Simulation summary

According to LAK on r²SCAN geometries, a Zn atom (bonded to 4 O; to 5 O without the defect; 2.45 Å from the defect) at an O vacancy (charge +2; the missing O was bonded to 1 In, 1 Ga and 2 Zn; nearest metals In at 2.3 Å, Zn at 2.4 Å, Zn at 2.5 Å, Ga at 2.8 Å and Zn at 3.4 Å) in low-density amorphous structure of InGaZnO4 at 5.24 grams per cubic centimetre (remark: such values missed their lab check; a learned potential made the glass) has a zinc-67 quadrupolar coupling C_Q of -22.6 MHz.